[r2SCAN+rVV10] F-43m SiGe(110) on P-4m2 Ga2AsP(100) [zincblende (110)], fit 3: ideal work of adhesion = 1.78 J/m², smallest atom-to-atom distance between the two slabs = 2.31 Å, dipole-induced energy shift at the interface = 0.17 eV